First-principles data

The (001) face of La2GaTe (Cmcm) (4.4 Å film) was studied in HSE06 (remark: doubtful: it includes the strain energy of another functional's geometry), where its surface energy equals 0.8 J/m².
Within r²SCAN, the (11-20) face of TlCdSbBr6 (P312) (10.7 Å film) is found to have a surface energy of 0.1 J/m².
Within TM, the (100) face of Mg5In (Amm2) (6.5 Å film) (remark: doubtful: it includes the strain energy of another functional's geometry) is found to have a surface energy of 0.9 J/m².
Within LDA, the (010) surface of InAl2Sb3 (Cc) (20.0 Å film) (remark: doubtful: it includes the strain energy of another functional's geometry) is found to have a surface energy of 0.6 J/m².
The (100) face of La4RuIr (Cmmm) (9.4 Å film) was studied in PBEsol, where its surface energy equals 0.8 J/m².
The (110) face of Zr4NbPd3 (P4/mmm) (12.0 Å film) was studied in PET-MAD-S 1.6 (machine-learned potential), where its surface energy equals 1.7 J/m².
The (010) face of Sc5Bi (Cmmm) (13.9 Å film) was studied in r²SCAN+SOC (remark: doubtful: it includes the strain energy of another functional's geometry), where its surface energy equals 1.5 J/m².
The (100) face of In2GaTe2Se (I4mm) (4.2 Å film) was studied in r²SCAN, where its surface energy equals 0.2 J/m².
Within HSE06, the (100) face of YScAs (P4/nmm) (10.2 Å film) (remark: doubtful: it includes the strain energy of another functional's geometry) is found to have a surface energy of 1.2 J/m².
The (010) face of CsPbAs (R3m) (15.3 Å film) was studied in SG4 (remark: doubtful: it includes the strain energy of another functional's geometry), where its surface energy equals 0.3 J/m².
The (110) face of RuIr5Ga4 (P4/mmm) (8.0 Å film) was studied in r²SCAN+SOC (remark: doubtful: it includes the strain energy of another functional's geometry), where its surface energy equals 1.9 J/m².
The (10-11) face of Ta7Fe6 (R-3m) (12.5 Å film) was studied in PBEsol, where its surface energy equals 3.4 J/m².
Within r²SCAN, the (110) face of Ca2AuGa (Fm-3m) (5.1 Å film) is found to have a surface energy of 0.7 J/m².
Within PET-OMat-S (machine-learned potential), the (010) face of La5RuSn2 (Pbam) (18.7 Å film) is found to have a surface energy of 0.7 J/m².
Within PBEsol, the (11-20) face of Cd2Hg2SSe3 (P3m1) (4.3 Å film) is found to have a surface energy of 0.2 J/m².
The (010) face of Cs2AuCuSe2 (C2/m) (10.8 Å film) was studied in PET-OMAD-S (machine-learned potential), where its surface energy equals 0.2 J/m².
Within PET-OMat-S (machine-learned potential), the (100) face of tetragonal CePdAl3 (6.4 Å film) is found to have a surface energy of 1.2 J/m².
The (11-20) face of HfCo2P2 (P-3m1) (12.7 Å film) was studied in HSE06 (remark: doubtful: it includes the strain energy of another functional's geometry), where its surface energy equals 2.0 J/m².
The (001) face of ZrMoGe (Pnma) (4.1 Å film) was studied in HSE12s (remark: doubtful: it includes the strain energy of another functional's geometry), where its surface energy equals 2.5 J/m².
The (11-20) face of HfZr2 (P6/mmm) (9.9 Å film) was studied in BLYP (remark: doubtful: it includes the strain energy of another functional's geometry), where its surface energy equals 1.3 J/m².
Within PBEsol, the (11-20) face of CsYCdBr6 (P312) (14.3 Å film) is found to have a surface energy of 0.2 J/m².
Within PBEsol, the (0001) face of WCuAl (P3_112) (10.6 Å film) is found to have a surface energy of 1.8 J/m².
Within r²SCAN, the (110) face of LiScPdSn (F-43m) (11.4 Å film) is found to have a surface energy of 1.2 J/m².
The (11-20) face of Y2NiAs2 (P6_3/mmc) (8.1 Å film) was studied in HSE03 (remark: doubtful: it includes the strain energy of another functional's geometry), where its surface energy equals 1.4 J/m².